First-principles data

compound & space group & system & functional & remark & result & experimental value \\
\hline
Ba4FeNiO8 & Pc & +0.75% biaxial strain in the (001) plane & DFT-PBE & - & magnetic moment per atom 0.4 μB/atom & - \\
ordered PdGe0.25Si0.75 & Pm, #6 & - & DFT-r2SCAN & doubtful: it includes the strain energy of another functional's geometry & formation energy per atom -0.5 eV per atom & - \\
Fe2CoPt & R3m & - & EAM (force field) & - & average volume per atom 12 Å³ per atom & - \\
CsCl-type AuMg & - & - & DFT-PBEsol & - & D_calc 10.60 g/cc; average nearest-neighbor distance 2.824 Å; unit cell dimension a 3.261 Å; mean distance between the magnesium site and the 8 closest atoms 2.824 Å & a = 3.259 Å (CsCl type) \\